Compound  System  Functional  Remark  Result
In-Ga-Zn oxide (amorphous, 1:2:1 metal atomic ratio)  O atom (bonded to 1 In, 2 Ga and 1 Zn; 2.62 Å from the defect) at an O vacancy holding two H (charge 0; as two H on metals; the missing O was bonded to 1 In, 2 Ga and 1 Zn; nearest metals Ga at 1.8 Å, Ga at 2.1 Å, In at 2.1 Å, Zn at 2.6 Å and Zn at 3.6 Å)  r²SCAN  such values missed their lab check; a learned potential made the glass  quadrupole coupling C_Q of ¹⁷O 1.98 MHz; field-gradient asymmetry η 0.82
an adlayer of CHC on Si-terminated tetragonal WSi2(112)  1.24 nm² cell  optB88-vdW//rev-vdW-DF2  not checked against measurements; the surface itself rearranges  mean formation energy per adsorbate (11.3 per nm², against CH4(g) and H2(g)) 3.36 eV; mean formation energy per adsorbate (12.9 per nm², against CH4(g) and H2(g)) 3.50 eV